With HSE06, we obtain for a peroxide O-O bond arising from self-trapping of holes (net charge +2) in InGaZnO4 glass cooled at 270 K ps⁻¹ (on atoms within a few Å of an O site at the top of the valence band, originally bonded to Zn at 1.95 Å, In at 2.10 Å, Ga at 2.12 Å, Ga at 2.13 Å) (remark: a learned potential made the glass; not checked against measurements, and a related check on crystals missed; one site in one model; includes a lasting rearrangement of the glass) a transition level below conduction band (+2/0) of 1.68 eV and a transition level above valence band (+2/0) of 0.78 eV.